Calculated properties

Within DFT-HSE06, rutile nickel dioxide is found to have a largest spin moment on one atom of 0.010 μB. HMnOBr [Pmc21] (on the lattice of HMnOCl) was studied in DFT-r2SCAN, where its largest spin moment on one atom equals 4.507 μB. Within DFT-PBEsol, K₂VI₅Br [I4mm] is found to have a largest spin moment on one atom of 1.253 μB. C₆H₁₅Cl₃CuN₂O [Pna2₁] (P = 1 GPa) was studied in rVV10, where its largest spin moment on one atom equals 0.559 μB. EuCuSF [P4/nmm] ([001] axis strained uniaxially by -1%) was studied in TASK, where its largest spin moment on one atom equals 6.602 μB. Cs4TiVF10 [C2/m] (on the lattice of Rb4TiVF10) was studied in N12, where its largest spin moment on one atom equals 2.060 μB. VPt2S6 [R-3] (spins alternating (10-11) planes) was studied in mBEEF, where its largest spin moment on one atom equals 1.302 μB. UWB4 [Cmmm] (+3% biaxial strain in the (001) plane) was studied in AM05+SOC (remark: doubtful), where its largest spin moment on one atom equals 0.023 μB. RbOsF6 [R-3m] was studied in MS-B86bl, where its largest spin moment on one atom equals 2.246 μB. Na₂LiFeH₆ [P3̄m1] (ferromagnetic alignment) was studied in PBEsol+SOC, where its largest spin moment on one atom equals 1.082 μB and its largest orbital moment on one atom, in size equals 0.259 μB. Within DFT-r2SCAN, CrMnSb₂O₈ [Cmmm] (+1.5% shear deformation between [010] and [100]) is found to have a largest spin moment on one atom of 3.708 μB, an energy relative to the unstrained cell of 0.294 meV/atom and a shear stress of 0.564 GPa. Co₂Cu₄Al [C2/m] was studied in DFT-PBEsol (remark: doubtful), where its largest spin moment on one atom equals 0.876 μB.